Calculated properties

1. CaZn11 (space group I41/amd), Mg substituting for Zn (site 1 of 3), 1 in 22: DFT (r2SCAN) DOS within ~0.4 eV of E_F 0.190 states/eV per atom
2. Co8Fe4Si3Ge (space group P4/mmm): PET-OMat-S (machine-learned potential) (remark: doubtful: it relaxed to a cell whose proportions differ from the given one's by over 8%) arithmetic mean of the Voigt and Reuss shear moduli 67.83 GPa, isotropic Young's modulus in the Voigt–Reuss–Hill (VRH) scheme 181.4 GPa, max. Γ phonon freq. (computed cell) 391.4 cm⁻¹, energy relative to the composition-weighted average of Co2FeSi and Co2FeGe in their Pm-3m forms -1.343 meV/atom, Poisson's ratio (Voigt–Reuss–Hill average) 0.337, longitudinal sound velocity v_l (polycrystalline) 5.907 km/s
3. SrLaCuSe3 (space group P-1), neutral Cu-on-Se antisite defect (CuSe) (3-fold site), 36-atom cell: DFT (PBEsol) (remark: doubtful: it relaxed to a cell whose proportions differ from the given one's by over 8%) computed largest E_g near the Fermi energy 0.790 eV, computed HOMO-LUMO gap 0.000 eV
4. Ag4SnSb(110) (space group P4/mmm), 5.2 Å film: PET-OMAD-S (machine-learned potential) surface energy per unit area 0.49 J/m2
5. CaV2O5 (space group Pmmn), Gd at the vanadium position (Gd_V), 1 in 8: DFT (PBEsol) (remark: doubtful) total spin moment per cell 5.552 μ_B, largest local magnetic moment (spin contribution) 6.669 μ_B
6. Mg6In8Ga(0001) (space group R-3), 12.2 Å film: WC (remark: doubtful: it includes the strain energy of another functional's geometry) surface energy per unit area 0.48 J/m2
7. MoIr5RhGa (space group Pmmm): hybrid DFT (HSE06) longitudinal sound velocity v_l (polycrystalline) 5.684 km/s, aggregate shear-wave velocity V_S 3.243 km/s, θ_D^el 444.8 K
8. FePd4 (space group I4/m): PBEsol+DMFT maximum dynamically screened moment of a d shell in the paramagnetic state 3.016 μ_B, largest equal-time local magnetic moment of any d shell 3.119 μ_B
9. Ag9Ge2O8I (space group C2/m), N at the O position (NO) (site 3 of 3), 1 in 16: HSE12 DOS within ~0.4 eV of E_F 0.088 states/eV per atom
10. TaNb6 (space group I4/mmm), neutral Ta-on-Nb antisite defect (TaNb) (site 2 of 3), 35-atom cell, Ta-rich: PET-OMat-S (machine-learned potential) formation enthalpy 0.00 eV
11. BaMg3(0001) (space group P6_3/mmc), 8.0 Å film: DFT-LDA DOS within ~0.2 eV of E_F 0.954 states/eV per atom
12. Cr8Ru (space group I4/mmm), neutral Cr vacancy defect (VCr) (8-fold site), 27-atom cell: DFT (r2SCAN) average outward movement of the atoms coordinating the defect site 0.006 Å, maximum change in position of a host atom 0.026 Å
13. BiSb5Te9 (space group P3m1), Cd at the Bi position (CdBi), 1 in 4: r2SCAN+D3(BJ) unit-cell edge length a 4.283 Å, lattice constant c 30.82 Å, mean dopant–neighbour distance over the 6 closest atoms 3.058 Å, ΔV/V (per-atom volumes) -1.394 %
14. PtPd3Bi8 (space group R-3): DFT (r2SCAN) ΔH_f -0.21 eV per atom
15. orthorhombic calcium metaplumbate(100), 8.9 Å film: DFT (PBEsol) EA 5.50 eV
16. Ta3MoSi2(110) (space group Fmm2), 8.7 Å film: hybrid DFT (HSE06) DOS within ~0.2 eV of E_F 0.395 states/eV per atom